DFT results

## indium gallium oxide (amorphous, 1 In per 5 Ga), Ga atom (bonded to 4 O; 2.90 Å from the defect) at an O vacancy (charge +2; the missing O was bonded to 1 In and 2 Ga; nearest metals Ga at 2.2 Å, In at 2.3 Å, Ga at 2.7 Å, Ga at 2.9 Å and Ga at 3.3 Å)
r²SCAN results
remark: such values missed their lab check; a learned potential made the glass
C_Q (e²qQ/h) of ⁷¹Ga: 27.7 MHz
electric field gradient asymmetry parameter: 0.79

## gaseous Cr(C6H6), name: (benzene)chromium
ωB97M-V without VV10//ωB97X-D3(BJ) results
net dipole moment: 4.25 D

## Y_1 on Mo(110)
GGA-PBEsol results
remark: the same calculation in r2SCAN+rVV10 missed its lab check on metal adatoms
Ead, free-atom reference (negative for exothermic adsorption): -5.400 eV

## amorphous In-Ga-Zn-O (In:Ga:Zn = 1:2:1), Ga atom (bonded to 4 O; 3.85 Å from the defect) at an O vacancy with one H 3.9 Å away (charge -1; as H on metal; the missing O was bonded to 2 Ga and 1 Zn; the metals nearest to the vacant site are Ga at 1.3 Å, Ga at 2.1 Å, In at 2.1 Å, Ga at 3.3 Å and Ga at 3.4 Å)
HSE06 on r2SCAN geometries results
remark: such values missed their lab check; a learned potential made the glass; metals trap two of the electrons, and in HSE06 such forms are almost never as stable as charge +1
C_Q (e²qQ/h) of ⁷¹Ga: 12.0 MHz